Computed values

ScTaO4 (Cmc21) / PBEsol (remark: doubtful) / average electron effective mass 1.96 mₑ
ordered Cd₀.₇₅Zn₀.₂₅S (P3m1) / PET-OMAD-S (machine-learned potential) / average volume per atom 23.3 Å³/atom
δ-tantalum mononitride / PBEsol / elastic constant C44 65.03 GPa / Poisson's ratio ν_H in the Hill approximation 0.337 / v_L (polycrystal) 5.884 km/s / transverse sound velocity v_t of the polycrystalline aggregate 2.916 km/s / θ_D from elastic constants 445.3 K
NaY2Zn8In (Pmm2), +1.6% uniaxial strain along [001], other dimensions held / CHGNet 0.3.0 (machine-learned potential) / energy relative to the unstrained structure 1.034 meV atom⁻¹ / axial stress under uniaxial loading (tensile positive) 1.032 GPa